{"compound": "amorphous HfO₂ with 6.7 OH/nm²", "system": "reaction acetone → acetone* (bound by its C and its O), 10 Pa gas pressure, 1.19 nm² cell", "method": "transition-state theory on ωB97M-V//r2SCAN+rVV10", "remark": "r2SCAN+rVV10 missed its lab check on sticking probabilities; one patch of a glass that a learned potential made; with estimated vibrations", "log10 of the rate constant from the adsorbed state in s⁻¹ at 250 °C": 6.2}